First-principles data

MoTe2(0001) (P63/mmc)/Rb2PtS2(011) (Immm) interface
functional: r²SCAN+rVV10
ideal work of separation (W_sep): 0.342 J m-2
minimum interfacial distance: 3.64 Å
interface dipole barrier: 1.40 eV

MgCoSi2 (space group Cmcm, no. 63)
functional: r2SCAN meta-GGA
ΔEf: -0.29 eV/atom

Pnma Cs2S(001) on Fm-3m CaSe(100)
functional: r²SCAN+rVV10
ideal work of separation (W_sep): 0.363 J m-2
minimum interfacial distance: 2.79 Å
interface dipole barrier: -1.33 eV

BaF2(111) (Fm-3m)/YOF(0001) (R-3m) interface
functional: r²SCAN+rVV10
ideal work of separation (W_sep): 0.528 J m-2
minimum interfacial distance: 2.22 Å
interface dipole barrier: -0.637 eV

WSeS on HfS2
functional: r²SCAN+rVV10 with HSE06 band edges
CBO (WSeS relative to HfS2): 0.862 eV

LaPb3(100) (Pm-3m)/BaWO4(001) (I41/a) contact
functional: r²SCAN+rVV10 with HSE06 band edges
remark: this method failed a lab check: a barrier's change between two metals on one substrate
ΦBn: 0.723 eV
ΦBp: 5.49 eV

NaAlF4(010) (Cmcm)/C(100) (Fd-3m) interface, lattice match 2
functional: r²SCAN+rVV10
ideal work of separation (W_sep): 0.320 J m-2
minimum interfacial distance: 2.80 Å
interface dipole barrier: -0.396 eV

interface of Zn0.875Cd0.125O with Zn0.8125Mg0.1875O, (0001) orientation, at the in-plane lattice constant of ZnO
functional: HSE06+SOC
remark: this method failed a lab check: barrier for holes
VBO (Zn0.875Cd0.125O relative to Zn0.8125Mg0.1875O): 0.186 eV

F-43m InAs(110) on F-43m GaN(110)
functional: r²SCAN+rVV10 with HSE06 band edges
VBO (InAs relative to GaN): 1.33 eV
CBO (InAs relative to GaN): -1.38 eV

Sb2Te3(0001) (R-3m)/ZnS(0001)A (P63mc) [4H polytype] interface
functional: r²SCAN+rVV10
ideal work of separation (W_sep): 0.468 J m-2
minimum interfacial distance: 2.58 Å
interface dipole barrier: -0.0898 eV

NbIr3(110) (Pm-3m)/Cu2GeSe3(010) (Cc) interface
functional: r²SCAN+rVV10
remark: this method failed a lab check: work of separation
ideal work of separation (W_sep): 2.94 J m-2

Sb2Te2Se(0001) (R-3m)/HfO2(010) (Pbca) interface
functional: r²SCAN+rVV10 with HSE06 band edges
VBO (Sb2Te2Se relative to HfO2): 3.24 eV
CBO (Sb2Te2Se relative to HfO2): -2.56 eV

Al0.6Ti0.4O1.7/GaN
functional: dielectric-dependent PBE0
remark: a learned potential made the glass
calculated forbidden gap width of the dielectric: 5.85 eV

GaP(100) (F-43m)/SrTiN2(001) (P4/nmm) interface
functional: r²SCAN+rVV10 with HSE06 band edges
VBO (GaP relative to SrTiN2): 0.570 eV
CBO (GaP relative to SrTiN2): 0.865 eV

Ir3Ta deposited on SiO2
functional: r²SCAN with HSE06 band edges
remark: a learned potential made the glass; doubtful
ΦBp: 4.49 eV

NdHg(110) (Pm-3m)/In4Sn3O12(001) (P-1) interface, lattice match 2
functional: r²SCAN+rVV10
remark: this method failed a lab check: work of separation
ideal work of separation (W_sep): 3.10 J m-2